film of Nb3Te(100) (Pm-3n) on Ca4Sb2O(001) (I4/mmm); r2SCAN+rVV10 with HSE06 band edges (remark: this method failed a lab check: a barrier's change between two metals on one substrate); Schottky barrier height for electrons 0.45 eV; Schottky barrier height for holes 0.92 eV
4H-SiC covered by a-La0.9Ti0.1O0.94N0.4; r2SCAN with hybrid band edges (remark: a learned potential made the glass; this method failed a lab check: barrier for electrons); CBO (La0.9Ti0.1O0.94N0.4 relative to 4H-SiC) -0.209 eV
P6/mmm HfB2(10-11) on F-43m BeS(110); r2SCAN+rVV10 with HSE06 band edges (remark: this method failed a lab check: a barrier's change between two metals on one substrate); Schottky barrier height for electrons 1.41 eV; Schottky barrier height for holes 2.67 eV
film of PtCoO2(01-12) (R-3m) on AgCu2PS4(110) (Pmn21); r2SCAN+rVV10 with HSE06 band edges (remark: this method failed a lab check: a barrier's change between two metals on one substrate); Schottky barrier height for electrons 1.62 eV; Schottky barrier height for holes 0.88 eV